Computed values

1. gas-phase dissociative electron attachment e⁻ + PbMe4 → PbMe3 + CH3⁻: B2GP-PLYP-D3(BJ)//ωB97X-D3(BJ) (remark: not checked against measurements) thermodynamic energy threshold E_thr at 0 K 2.43 eV
2. an isolated pair of neutral V and Se atoms, lowest electronic state found, classical scattering by the repulsive part of the potential, Se striking V at rest, by laboratory energy: scalar-relativistic r²SCAN (remark: not checked against measurements) nuclear stopping power per unit atomic number density at 255 eV 467 eV Å², nuclear stopping power per unit atomic number density at 765 eV 859 eV Å², nuclear stopping power per unit atomic number density at 2550 eV 1440 eV Å², nuclear stopping power per unit atomic number density at 7651 eV 2160 eV Å²
3. gas-phase dissociative electron attachment e⁻ + SbH2Ph → SbHPh + H⁻: PBE0-D3(BJ)//ωB97X-D3(BJ) (remark: not checked against measurements) thermodynamic energy threshold E_thr at 0 K 2.03 eV
4. gas-phase oxidative-addition pathway from CuI + NH3 to CuH(NH2)I: r²SCAN-D4//ωB97X-D3(BJ) (remark: the same calculation in ωB97M-V missed its lab check on transition metals' reaction enthalpies; a species has a lower, rearranged form; a species is a high-lying triplet, not what would really form) ΔH of reaction at 298 K 141.4 kJ mol⁻¹
5. β-Si3N4(0001) with 6.0 F and 6.0 NH per nm², surface Si atom (bonded to 4 N; 2.7 Å below the surface's top heavy atom; one of 9 alike): r²SCAN ΔSCF on r²SCAN+rVV10 geometries (remark: its lab check passed, but had no case like this) Si 2p3/2 binding energy (referenced to the vacuum level, calibrated to one measured line) 106.91 eV
6. step from cyclo[C(CHC)CCCHCHCH]* and O* (initial state) to cyclo[C(CC)CCCHCHCH]* and OH* (final state) on the Mo(321) facet: r²SCAN+rVV10//rev-vdW-DF2 (remark: the same calculation in rev-vdW-DF2 missed its lab check) E_act vs. separately adsorbed reactants 1.94 eV
7. bare W(110), reaction Mo(cht)(CO)3 → C10H7MoO3* + H* (by C-H scission; Mo(cht)(CO)3 = tricarbonyl(cycloheptatriene)molybdenum), 1.13 nm² cell, gas at 10 Pa: transition-state theory on optB88-vdW//r²SCAN+rVV10 (remark: r2SCAN+rVV10 missed its lab check on sticking probabilities; the adsorbed molecule has a nearly broken bond) Arrhenius activation energy at 250 °C, relative to the adsorbed state 0.48 eV, log k (base 10, k in s⁻¹) for the surface reaction from the adsorbed state at 250 °C 8.3
8. clean Si(001)-2×1, reaction Sn (adatom) + Si (top layer) → Sn (top layer) + Si (adatom) (an adatom's exchange into the top layer), 2.36 nm² cell: HSE06-D3(BJ)//r²SCAN+rVV10 (remark: not checked against measurements; a bare dimer is flat rather than buckled in some state; a structure isn't fully relaxed; its electronic state is in doubt) barrier height 1.36 eV, ΔE‡_rev 1.13 eV, effective energy barrier (largest climb from any state to any later state on the path) 1.37 eV
9. (01-12) face of α-AlF3 after addition of one AlF3 formula unit, ligand transfer F* + Si(CH3)4 → CH3* + SiF(CH3)3, which hands CH3 to the added Al atom (originally bonded to 5 F), 1.92 nm² cell: rev-vdW-DF2//r²SCAN+rVV10 (remark: not checked against measurements) ΔE_ads before reaction (negative if bound) -0.72 eV, E(adsorbed products) − E(separated reactants) -0.96 eV, ΔE (separated reactants → separated products, most stable surface structure found) 0.14 eV
10. gas-phase dissociative electron attachment e⁻ + Zr(NMe2) → Zr⁻ + NMe2: ωB97M-V//ωB97X-D3(BJ) (remark: not checked against measurements; a ground state's spin is unsure; an atom's spin-orbit lowering may be too small) thermodynamic energy threshold E_thr at 0 K 3.13 eV
11. a-InGaZnO4, O atom (bonded to 1 In, 1 Ga and 2 Zn; 2.99 Å from the defect) at an O vacancy holding one H (charge -1; as H on metal; the missing O was bonded to 2 In and 2 Zn; nearest metals Zn at 1.6 Å, Zn at 2.2 Å, In at 2.3 Å, In at 2.6 Å and Zn at 3.1 Å): LAK on r²SCAN geometries (remark: such values missed their lab check; a learned potential made the glass; it may ionize in a larger cell; metals trap two of the electrons, and in HSE06 such forms are almost never as stable as charge +1; includes a lasting rearrangement of the glass) ¹⁷O C_Q -3.05 MHz
12. (111)-oriented polar orthorhombic Hf0.5Zr0.5O2 (space group Pca2_1) between short-circuited (0001)-oriented ruthenium electrodes, 6 cation planes thick, ordered alloy, hcp Ru strained to fit the film, abrupt single-domain model, polarization counted from cubic fluorite, with Y in place of all the outermost cations and 1/2 O removed for each outermost cation at its top interface: r²SCAN+rVV10 (remark: not checked against measurements) Δ[(φn,top + φn,bottom)/2] between polarization states (up − down) -0.35 eV, excess energy of the P↑ state over the P↓ state -0.18 J/m2, top-electrode voltage that equalises the energies of the two polarisation states (to first order) 0.29 V
13. Sr-site-substituted SrTiO3 in the perovskite structure (3 Ba per 4 f.u.), lowest arrangement found, (111) film at +2% biaxial strain, space group Pm, pseudocubic axes a ≤ b ≤ c, single domain at 0 K and fixed strain: LDA (remark: the same calculation in r2SCAN+rVV10 missed its lab check; for one orientation of the dopants; the cell is polar, so this may be a frozen ferroelectric's response; omits the quantum motion that keeps real SrTiO3 non-polar) ΔD/(ε0 ΔE) normal to the film between E = ±1 MV/cm 60.7, induced OOP polarization at 1 MV/cm (dielectrically stiffer sense) 5.23 μC cm⁻², stored energy density at an out-of-plane field of 1 MV/cm in the stiffer direction 2.64 J/cm³
14. baddeleyite-type hafnium(IV) oxide, C_O-Nb_Hf associate, charge +3, at a 3-fold site of O, C1 symmetry, local vibrational mode: the only one: r2SCAN (remark: its lab check passed, but had no case like this; the structure may be metastable in r2SCAN) harmonic wavenumber 921 cm⁻¹, harmonic frequency with ¹³C substituted for ¹²C at the defect C atom 892 cm⁻¹
15. ZrO2 doped with 6.25% Mo (cation-site basis) in the polar orthorhombic Pca2_1 phase, with 3.12% cation vacancies (cation-site basis) as charge compensation, stress-free, one quasi-random Zr29Mo2O64 cell, single domain, axis 1 the long one and 3 along the polarization as counted from fluorite: LDA (remark: not checked against measurements) piezoelectric strain coefficient d33 -3.7 pm/V, piezoelectric strain coefficient d31 -2.4 pm/V, piezoelectric strain coefficient d32 -2.2 pm/V, piezoelectric strain coefficient d15 -2.6 pm/V, piezoelectric strain coefficient d24 8.4 pm/V, piezoelectric strain coefficient d33,f of a laterally clamped film, along c -5.29 pm/V
16. Ti solute at the (10-13)[1-210] STGB in hcp Ru, 1.5 solute atoms per nm²: PBEsol (remark: the same calculation in r2SCAN missed its lab check) min. E_seg, E(most stable segregation site) − E(most stable site in bulk Ru) -0.44 eV
17. α-cristobalite SiO2(101) with 4.9 single silanols per nm², band of the antisymmetric C-H stretch of CH3 bonded to C (6 modes per cell) at the reacting site after the step O-H* + Hf(NEtMe)4 → O-Hf(NEtMe)3* + HNEtMe, 1.6 nm² cell: r²SCAN+rVV10 (remark: such values missed their lab check in r2SCAN+rVV10; the product may have lower forms) ω_harm (intensity-weighted mean) 3092 cm⁻¹, ν_anh (Morse estimate) 2964 cm⁻¹, ω_harm (D in place of H) 2290 cm⁻¹
18. interstitial O at the coincidence interface of B20 CoSi(001) with Ru(0001), one solute atom per 0.96 nm², matched at 5:15 surface cells, rotated by 11.6°, Ru strained by 2.5% and -1.4%: PBEsol (remark: the same calculation in r2SCAN missed its lab check; an idealized interface, with no sites tried inside the Ru; the interface was relaxed in a higher electronic state; the conductor would break within itself first) ΔW_sep per solute atom (Rice-Wang), solute on the CoSi fracture surface, negative for embrittlement -2.17 eV
19. the aqueous cleavage of the Ge-H bond of GeH(GeH3)2-H (a cluster model of germanium) by HF2⁻, 3 further explicit waters, etchant at 1 mol/L, direct path with no adduct: PBE0-D3(BJ)/SMD//B3LYP-D4 (remark: this method missed its lab check) G_rel of the reactant complex (RC) at 25 °C, with the infinitely separated reactants set to zero 28.3 kJ mol⁻¹, free energy barrier measured from the isolated reactants at 25 °C for forming Ge–F and breaking Ge–H with H transfer 135.0 kJ mol⁻¹, Gibbs free energy change from the separated reactants to the product complex at 25 °C 37.3 kJ mol⁻¹
20. clean Cu(111), RuO4 adsorbed on a full inhibitor layer of 1,2,4-triazole (bound by triazole → C2H2N3* + ½ H2; 5.4 per nm²), less one molecule per cell,, 1.48 nm² cell: transition-state theory on r²SCAN+rVV10 (remark: not checked against measurements; the inhibitors move aside, over an unknown barrier; with estimated vibrations) Arrhenius activation energy Ea,des for desorption of the intact molecule, T = 250 °C 3.44 eV, base-10 logarithm of the Arrhenius A factor for non-dissociative desorption in s⁻¹ at 250 °C 17.0, log10(k_des/s⁻¹) for molecular desorption at 150 °C -24.0, log10(k_des/s⁻¹) for molecular desorption at 250 °C -16.1, log10(k_des/s⁻¹) for molecular desorption at 350 °C -10.8
21. amorphous Al2O3 between TiN(001) electrodes, mean line of the regular Ti atoms inside the electrode in a stack: PBEsol ΔSCF on r²SCAN geometries (remark: one small model of the interface; the stack has a lower, rebuilt form) Fermi-level-referenced Ti 2p3/2 binding energy (calibrated with one measured line) 455.61 eV
22. SiMe3Cl adsorbed on Si(100)-(2×1), with one F on each dimer atom, coverage 0.85 per nm², intact: rev-vdW-DF2//r²SCAN+rVV10 (remark: not checked against measurements) binding energy to the surface (negative if bound) -0.45 eV
23. third transition state in the aqueous cleavage of the Si-Si bond of Si(SiH3)(OH)2-SiH3 (a cluster model of silicon) by water (helped by ethylenediamine), 3 further explicit waters, etchant at 1 mol/L, associative path; at this point: H transfer: ωB97M-V/SMD//B3LYP-D4 IAO-derived charge of the silicon center 1.52 e, IAO-derived partial atomic charge on the Si being displaced -0.27 e
24. Si-Si scission by HF(aq) (Si model cluster: Si(SiH3)2(OH)-SiH3), 4 further explicit waters, etchant at 1 mol/L, an alternative to the lowest path found, associative path: LC-ωPBE-D3(BJ)/SMD//B3LYP-D4 (remark: this method missed its lab check) effective activation Gibbs energy at 25 °C (maximum rise above the lowest preceding minimum, reactants included) 110.0 kJ mol⁻¹